DFT results

We ran r²SCAN on LaPt3As [I4mm] and found that its resistivity times mean free path along worst axis is 18.2 ×10⁻¹⁶ Ω m². When SrFe6Ge6 [P6/mmm, hexagonal] is calculated with r²SCAN, the formation energy is -0.08 eV per atom.